Computed values

Within LAK on r²SCAN geometries, an In atom (neighbours O at 1.99, 2.04, 2.06 and 2.14 Å; nearest metal Zn at 3.09 Å; 2.47 Å from the defect) at an O vacancy (charge +2; the missing O was bonded to 2 In and 1 Ga; nearest metals In at 2.3 Å, In at 2.5 Å, Ga at 3.0 Å, In at 3.2 Å and Ga at 3.4 Å) in amorphous-phase InGaZnO₄ (remark: such values missed their lab check, which had only other elements; a learned potential made the glass) is found to have a ¹¹⁵In NMR quadrupolar coupling parameter C_Q of 322 MHz and an EFG asymmetry parameter η of 0.67.